{"formula": "Zr5Te", "sg": "C2/m", "case": "(20-1) surface", "xc": "DFT-r2SCAN", "surface energy [J m⁻²]": 1.4}
{"formula": "Mn5Ga2Si", "sg": "Cmcm, no. 63", "xc": "DFT-r2SCAN", "incompressibility [GPa]": 96}
{"formula": "Bi2InNbO7", "sg": "Imma, no. 74", "xc": "DFT-HSE06", "calculated energy band gap [eV]": 3.1, "measured": "Bi2InNbO7 (Fd-3m): band gap 2.7 eV"}
{"formula": "orthorhombic yttrium molybdate", "sg": "Pbcn, no. 60", "xc": "DD-r2SCANH with spin-orbit coupling", "calculated energy band gap [eV]": 7.5, "measured": "Y2Mo3O12 (phase not stated): optical gap 4.1 eV (undoped, sol-gel sample, absorbs water, optical absorption)"}
{"formula": "CuMg2GaS4", "sg": "I-42m", "xc": "DFT-r2SCAN", "effective mass of electrons [m_0]": 0.26}
{"formula": "Bi2OS2", "sg": "P4/nmm, no. 129", "xc": "r2SCAN+rVV10, harmonic", "softest optical mode frequency at the Γ point (r2SCAN, negative for an unstable mode) [cm⁻¹]": 25, "maximum Γ-point phonon frequency ω_max (r²SCAN, no non-analytic term correction) [cm⁻¹]": 483, "softest cell-doubling zone-boundary phonon in r2SCAN (imaginary frequencies given as negative) [cm⁻¹]": 13, "largest-magnitude imaginary frequency in the r2SCAN phonon spectrum (shown as negative, 0 if none) [cm⁻¹]": 0, "max. phonon freq. (r2SCAN) [cm⁻¹]": 513, "first moment of the normalized r2SCAN phonon density of states [cm⁻¹]": 181}
{"formula": "BaSnS3", "sg": "Pnma", "case": "(011) surface", "xc": "r2SCAN+rVV10", "surface energy [J m⁻²]": 0.6}
{"formula": "(001)-oriented Pr2Co2Al surface", "sg": "Immm, no. 71", "case": "no spin", "xc": "DFT-PBEsol", "surface energy [J m⁻²]": 1.0}